{"formula": "Nb₂WMoSe₈ (niobium tungsten molybdenum selenide)", "sg": "Pmm2, no. 25", "xc": "GFN1-xTB (tight binding)", "remark": "doubtful: it relaxed to a cell whose proportions differ from the given one's by over 8%", "DOS near EF (about ±0.4 eV) [states/eV per atom]": 0.574}
{"formula": "MgCdY₆Si₄ (magnesium cadmium yttrium silicide)", "sg": "P4/mmm, no. 123", "case": "keeping the MgCdY₆Al₄ lattice", "xc": "HSE12", "DOS near EF (about ±0.4 eV) [states/eV per atom]": 0.570}
{"formula": "Fe₂BC", "sg": "P6̄m2, no. 187", "xc": "EV93", "DOS near EF (about ±0.4 eV) [states/eV per atom]": 0.542, "DOS spin polarization near EF [%]": 4.76, "maximum spin magnetic moment on a single atom [μ_B]": 0.460}
{"formula": "Ta₃HfO₈ (tantalum hafnium oxide)", "sg": "P2/c, no. 13", "xc": "DFT (PBEsol)", "remark": "doubtful: the cells may differ in a second way, such as a distortion that only some of them made, so their differences needn't come from the stated change", "DOS near EF (about ±0.4 eV) [states/eV per atom]": 0.500}
{"formula": "W₃ReS₇Te", "sg": "P3m1, no. 156", "xc": "vdW-DF2", "remark": "doubtful", "DOS near EF (about ±0.4 eV) [states/eV per atom]": 0.288, "maximum spin magnetic moment on a single atom [μ_B]": 0.001}
{"formula": "Nb2Sn3Ge", "sg": "Fdd2", "xc": "hybrid DFT (HSE06)", "DOS near EF (about ±0.4 eV) [states/eV per atom]": 0.410}
{"formula": "Ba₃Au₂Zn₂P₄ (barium gold zinc phosphide)", "sg": "P3̄m1, no. 164", "case": "(0001) in-plane biaxial strain of -1%", "xc": "DFT (r2SCAN)", "DOS near EF (about ±0.4 eV) [states/eV per atom]": 0.162, "average in-plane normal stress (+ tensile, − compressive) [GPa]": -1.331}
{"formula": "Rh₂SrSiGe", "sg": "Cm, no. 8", "xc": "DFT (r2SCAN)", "DOS near EF (about ±0.4 eV) [states/eV per atom]": 0.316}
{"formula": "FeIn₂SnO₆ (iron indium tin oxide)", "sg": "R3̄, no. 148", "case": "magnetic ordering: ferromagnetic", "xc": "DFT (r2SCAN)", "remark": "doubtful: the run may have ended in a false, metastable or unconverged electronic or spin state", "DOS near EF (about ±0.4 eV) [states/eV per atom]": 0.295}
{"formula": "intermetallic Ti₅Ni₆Cu", "sg": "Immm, no. 71", "xc": "DFT (PBEsol)", "DOS near EF (about ±0.4 eV) [states/eV per atom]": 1.025}
{"formula": "HfZrCr4", "sg": "P-3m1", "xc": "OFR2", "DOS near EF (about ±0.4 eV) [states/eV per atom]": 0.891}
{"formula": "intermetallic Re₃FeCo₄", "sg": "I4/mmm, no. 139", "xc": "DFT (r2SCAN)", "remark": "doubtful", "DOS near EF (about ±0.4 eV) [states/eV per atom]": 0.860, "maximum spin magnetic moment on a single atom [μ_B]": 2.607}